Calculated properties

With r²SCAN+rVV10, we obtain for polar o-HfO2 with 6.25% of the cations replaced by Ce (clamped to the polar phase's (111) plane at +3% biaxial strain, in its own lowest orientation, one quasi-random Hf30Ce2O64 cell) (remark: not checked against measurements) a shortest pseudocubic lattice parameter of 5.116 Å, an intermediate pseudocubic lattice parameter of 5.123 Å and a long-axis lattice parameter of the pseudocubic cell of 5.324 Å.

Calculations on monoclinic (P21/c) Hf0.25Zr0.75O2 with Ca on 3.12% of the cation sites and compensating vacancies on 1.56% of the O sites (stress-free, one quasi-random Zr24Hf7CaO63 cell) with r²SCAN+rVV10 (remark: not checked against measurements) yield a shortest pseudocubic lattice parameter of 5.135 Å, an intermediate pseudocubic lattice parameter of 5.219 Å and a long-axis lattice parameter of the pseudocubic cell of 5.303 Å.